DFT results

crystal  case  method  remark  result
Ge DB with Ge_2O backbonding near the Al2O3/Ge(001) interface  0.3 Å into the Ge from interface 2, the lower (001) face of Ge against Al2O3, total charge 0, reaction: Ge-H + HF → Ge-F + H2  r2SCAN+rVV10 + transition-state theory with a kT/h prefactor  one path at one site in one model; the reactants have a lower arrangement; not checked against measurements  log10 of the zero-point-corrected forward rate per second (at 125 °C) -2.0; log10 of the zero-point-corrected forward rate per second (at 400 °C) 4.3
Si DB backed by three Si atoms near the Si(001)/SiO2 interface  0.7 Å into the Si from interface 2, total charge 0, reaction: Si-H + H2O → Si-OH + H2  r2SCAN+rVV10 + transition-state theory with a kT/h prefactor  one path at one site in one model; not checked against measurements  log10 of the zero-point-corrected forward rate per second (at 125 °C) -6.0; log10 of the zero-point-corrected forward rate per second (at 400 °C) 1.9; log10 of the zero-point-corrected reverse rate per second (at 125 °C) -10.3; log10 of the zero-point-corrected reverse rate per second (at 400 °C) -0.6
a Si dangling bond (backed by three Si) near the interface of HfO2 on Si(001)  0.7 Å into the Si from interface 2, the lower (001) face of Si against HfO2, total charge -1, reaction: Si-H → H in one of that atom's back bonds  HISS + transition-state theory with a kT/h prefactor  one path at one site in one model; a carrier stays in the bands, so the reacting atoms have another charge; the same calculation in HSE06 missed its lab check  log10 of the zero-point-corrected forward rate per second (at 125 °C) -7.4; log10 of the zero-point-corrected forward rate per second (at 400 °C) 1.1; log10 of the zero-point-corrected reverse rate per second (at 125 °C) 4.9; log10 of the zero-point-corrected reverse rate per second (at 400 °C) 8.4
Ga dangling bond with two As and one O back-bond near the Al2O3/cation-terminated In0.5Ga0.5As(001) interface  0.5 Å into the In0.5Ga0.5As from interface 1, the upper cation-terminated (001) face of In0.5Ga0.5As against Al2O3, total charge 0, reaction: Ga-H → bare Ga + H on a nearby anion  HISS + transition-state theory with a kT/h prefactor  one path at one site in one model; not checked against measurements  log10 of the zero-point-corrected forward rate per second (at 125 °C) -3.9; log10 of the zero-point-corrected forward rate per second (at 400 °C) 3.2; log10 of the zero-point-corrected reverse rate per second (at 125 °C) 9.5; log10 of the zero-point-corrected reverse rate per second (at 400 °C) 11.1
host Si-O bond close to the interface of an amorphous Al2O3 film on amorphous SiO2  0.4 Å into the amorphous Al2O3 from interface 1, total charge 0, reaction: among the atoms of Si-O + a free H atom, a step that breaks Al-O, Al-O and Al-O and forms Al-O and O-H  HSE06 + transition-state theory with a kT/h prefactor  one path at one site in one model; a more direct path may be much lower; not checked against measurements  log10 of the zero-point-corrected forward rate per second (at 125 °C) -9.0; log10 of the zero-point-corrected forward rate per second (at 400 °C) 0.2; log10 of the zero-point-corrected reverse rate per second (at 125 °C) 5.2; log10 of the zero-point-corrected reverse rate per second (at 400 °C) 8.6
SiO2/Si0.75Ge0.25(110) strained to Si  Si dangling bond (backed by three Si, a centre of the Pb family) near the interface, 0.9 Å into the Si0.75Ge0.25 from interface 1, total charge -1, reaction: Si-H + H in a bond of the channel → bare Si + H2  r2SCAN + transition-state theory with a kT/h prefactor  one path at one site in one model; the bonds that change differ from those named; the same calculation in HSE06 missed its lab check  log10 of the zero-point-corrected forward rate per second (at 125 °C) 6.0; log10 of the zero-point-corrected forward rate per second (at 400 °C) 9.0; log10 of the zero-point-corrected reverse rate per second (at 125 °C) 2.5; log10 of the zero-point-corrected reverse rate per second (at 400 °C) 7.0
a regular Ge-O bond near the interface of HfO2 on Ge(001)  0.0 Å into the Ge from interface 1, the upper (001) face of Ge against HfO2, total charge 0, reaction: Ge-O + H2 → Ge-H + H-O  r2SCAN+rVV10 + transition-state theory with a kT/h prefactor  one path at one site in one model; the bonds that change differ from those named; an end point may not be fully relaxed; not checked against measurements  log10 of the zero-point-corrected forward rate per second (at 125 °C) -8.6; log10 of the zero-point-corrected forward rate per second (at 400 °C) 0.4; log10 of the zero-point-corrected reverse rate per second (at 125 °C) -5.7; log10 of the zero-point-corrected reverse rate per second (at 400 °C) 2.1
regular (non-defect) O atom near the Si4O5N2-on-Si(001) interface  0.2 Å into the Si from interface 1, total charge +1, reaction: H in a bond of the channel → H on the interface's O  HSE06 + transition-state theory with a kT/h prefactor  one path at one site in one model; an end point may not be fully relaxed; more than one step, with one saddle converged; the reactants have a lower arrangement; not checked against measurements  log10 of the zero-point-corrected forward rate per second (at 125 °C) 3.2; log10 of the zero-point-corrected forward rate per second (at 400 °C) 7.4